Calculated properties

Formula, Space group, Method, Remark, Result
Sc5TeSe5, "C2/m, monoclinic", r2SCAN, -, elastic constant (C11) 131 GPa; elastic constant (C12) 24.1 GPa; elastic constant (C13) 41.8 GPa; elastic constant (C22) 171 GPa; elastic constant (C23) 25.9 GPa; elastic constant (C33) 137 GPa
C13H10Br2N2, "C2/c, monoclinic", HSE06, -, computed band gap 4.48 eV
Sr2Pd3Zn4Al, P-4m2, r2SCAN, -, colour CIELAB (L*) 86; colour CIELAB (a*) -2; colour CIELAB (b*) 9; colour CIELAB (C*) 9
V6WMo3, "P2_1/m, monoclinic", r2SCAN, -, resistivity times mean free path along worst axis 9.33 ×10⁻¹⁶ Ω m²; spin polarisation of current 30 %
CuMg3Sn2S8, "Imm2, orthorhombic", r2SCAN, -, nearest neighbours (Cu–S) 2.31 Å; nearest neighbours (Mg–S) 2.39 Å; nearest neighbours (Sn–S) 2.50 Å
BaNiSi, "P4/nmm, tetragonal", r²SCAN+rVV10, -, formation energy -0.52 eV per atom
Ti6PtGa, Pm-3, r2SCAN, -, net spin moment (with spin-orbit coupling) 0.63 μB per formula unit
SrCuCmSe3, Cmcm, r²SCAN+rVV10 shifted to the HSE06 gap, -, computed onset above band gap 0.67 eV; onset of direct absorption at 10 per μm 3.01 eV; direct absorption at 589 nm 0.00 per μm; efficiency of an ideal solar cell 0.5 μm thick by direct absorption 8.7 %
chloraluminite (AlCl3·6H2O), -, r²SCAN+rVV10, -, quadrupole coupling size (O) 9.10 MHz; highest NQR line (O) 2.61 MHz; field gradient Vzz (Cl) -4.55 ×10²¹ V/m²; field gradient's asymmetry (Cl) 0.50; quadrupole coupling size (Cl) 9.00 MHz; highest NQR line (Cl) 4.68 MHz
BiZnInF6, "P312, trigonal", r2SCAN, -, gap slope with pressure -317 meV/GPa; computed gap slope with log volume 6.92 eV; computed least direct gap slope with log volume 6.44 eV; hydrostatic bulk modulus 21.8 GPa
Sc2CuZn, "P4/mmm, tetragonal", r2SCAN, -, interband ε2 (0.5 eV) 57; interband ε2 (0.75 eV) 21; interband ε2 (1 eV) 9.7; interband ε2 (1.25 eV) 13; interband ε2 (1.5 eV) 11; interband ε2 (2 eV) 11
CsCoBr3, "C2/m, monoclinic", r²SCAN+U+rVV10, -, computed band gap 2.88 eV
CrVO4-type titanium(III) phosphate, -, r²SCAN+U, -, mean electron effective mass 5.20 electron masses
CeCmV2O8, "I-4m2, tetragonal", HSE06, -, sizes of the largest moments within atomic spheres (Cm) 6.50 μB; sizes of the largest moments within atomic spheres (Ce) 0.94 μB
KFe2PdBr8, "Cm, monoclinic", r²SCAN+U+rVV10, -, volume 30.2 Å³ per atom
Ti4WCo3, "P4/mmm, tetragonal", r2SCAN, -, nearest neighbours (Ti–Co) 2.59 Å; nearest neighbours (Ti–W) 2.70 Å
VFeP, Pnma, r2SCAN, "With all its spins parallel, the crystal lies 7.0 meV per spin above this order in r2SCAN, which is far less than in the model. So its spins don't follow the model, and none of these values can be relied on", mean spins within spheres (V) 0.66 μB
La3NiIr2Sn3, "P-62m, hexagonal", r2SCAN, -, mean interband ε2 from 800 to 2500 nm 29
Hf2NiSb, P21/m, r2SCAN, -, site moments (Ni) 0.13 μB
EuNi12B6, "R-3m, rhombohedral", r2SCAN, -, states at the Fermi level per eV per atom of its element (Eu 5d) 0.26; states at the Fermi level per eV per atom of its element (Eu 4f) 1.83; states at the Fermi level per eV per atom of its element (Ni 3d) 0.49; states at the Fermi level per eV per atom of its element (B 2p) 0.26
Ca3Cu2Ge4, C2/m, r2SCAN, -, mean interband ε2 from 800 to 2500 nm 18
BaNi2P4, I4/mmm, r2SCAN, -, mean Bader basin volume (Ba) 23.9 Å³; mean Bader basin volume (Ni) 13.3 Å³; mean Bader basin volume (P) 18.1 Å³
Zr2Rh4Zn3, C2/m, r2SCAN, -, interband ε2 (0.5 eV) 46; interband ε2 (0.75 eV) 39; interband ε2 (1 eV) 36; interband ε2 (1.25 eV) 34; interband ε2 (1.5 eV) 25; interband ε2 (2 eV) 21
Ba5Ni2, "C2/c, monoclinic", r2SCAN, -, volume 41.1 Å³ per atom